Sr2RhIrGa4 [Amm2] | r2SCAN | mean atoms-in-molecules (AIM) basin volume for Sr 19.7 Å^3 | mean atoms-in-molecules (AIM) basin volume for Rh 23.4 Å^3 | mean atoms-in-molecules (AIM) basin volume for Ir 26.3 Å^3 | mean atoms-in-molecules (AIM) basin volume for Ga 20.5 Å^3
AgInSe2 [Pna21] | r²SCAN+rVV10 | mean atoms-in-molecules (AIM) basin volume for Ag 23.9 Å^3 | mean atoms-in-molecules (AIM) basin volume for In 21.1 Å^3 | mean atoms-in-molecules (AIM) basin volume for Se 32.7 Å^3
SnNb<sub>5</sub>Ge<sub>2</sub> [I4/mcm] | r2SCAN | mean atoms-in-molecules (AIM) basin volume for Nb 16.5 Å^3 | mean atoms-in-molecules (AIM) basin volume for Sn 23.0 Å^3 | mean atoms-in-molecules (AIM) basin volume for Ge 17.9 Å^3
Co2TiSe3 [P21/m] | r²SCAN+rVV10 | mean atoms-in-molecules (AIM) basin volume for Co 12.2 Å^3 | mean atoms-in-molecules (AIM) basin volume for Ti 9.8 Å^3 | mean atoms-in-molecules (AIM) basin volume for Se 27.6 Å^3